{"formula": "bare NiAl(110) versus methylated amorphous SiO2 (a model of SiOCH), with 2.8 Si-CH3 and 1.4 OH per nm²", "case": "initial uptake of bis(ethylcyclopentadienyl)ruthenium with no inhibitor, at 10 Pa precursor", "xc": "transition-state theory on optB88-vdW//r2SCAN+rVV10 (no better than guessing on published processes)", "remark": "r2SCAN+rVV10 missed its lab check on sticking probabilities; first steps on ideal surfaces, not a film's selectivity; one patch of a glass that a learned potential made; the slab may have a lower form; this approach missed its lab check on selectivity; uptake on NiAl(110) may be too high; uptake on SiOCH may be too high", "log10 of the uptake rate on NiAl(110) over that on SiOCH at 250 °C": 11.5, "log10 of the uptake rate on NiAl(110) over that on SiOCH at 350 °C": 9.0}